First-principles data

DD-PBE0 on HSE06 geometries gives Y on Al's site next to a vacancy of O in α-Al2O3 (space group R-3c) (charge +1, spin 1/2, about C1 symmetry, nucleus: Al with 5 O at 1.79 to 1.98 Å, 2.94 Å from the atom with the most spin) (remark: the isotropic part lacks core polarization) a ²⁷Al Fermi contact coupling A_iso of 46.8 MHz and a b(²⁷Al) = (A_∥ − A_iso)/2 of 8.17 MHz.
r2SCAN on HSE06 geometries predicts that C incorporated on the N sublattice adjacent to Ca incorporated on the Al sublattice in AlN (charge -1, spin 1/2, about C3v symmetry, nucleus: Al with 3 N at 1.89 to 1.90 Å and 1 C at 1.92 Å, 1.92 Å from the atom with the most spin, mean of 3 alike) (remark: the isotropic part lacks core polarization) has a ²⁷Al Fermi contact coupling A_iso of -35.8 MHz and a b(²⁷Al) = (A_∥ − A_iso)/2 of 0.94 MHz.
PBEsol on HSE06 geometries gives Al incorporated on the B sublattice adjacent to a N-site vacancy in h-BN (at the measured lattice, charge 0, spin 1/2, about C2 symmetry, nucleus: Al with 2 N at 1.79 Å, part of the defect, 2.19 Å from the atom with the most spin) (remark: the isotropic part lacks core polarization) a ²⁷Al Fermi contact coupling A_iso of -49.6 MHz and a b(²⁷Al) = (A_∥ − A_iso)/2 of 18.0 MHz.
DD-PBE0 on HSE06 geometries predicts that Al incorporated on the Zr sublattice adjacent to Y incorporated on the Hf sublattice in ordered Hf0.5Zr0.5O2 (space group Pc) (polar orthorhombic phase, Hf and Zr in alternate (001) planes, charge -1, spin 1/2, about C1 symmetry, nucleus: Al with 6 O at 1.92 to 2.01 Å, part of the defect, 1.92 Å from the atom with the most spin) (remark: this charge is never the stable one; the isotropic part lacks core polarization) has a ²⁷Al Fermi contact coupling A_iso of -25.9 MHz and a b(²⁷Al) = (A_∥ − A_iso)/2 of 1.07 MHz.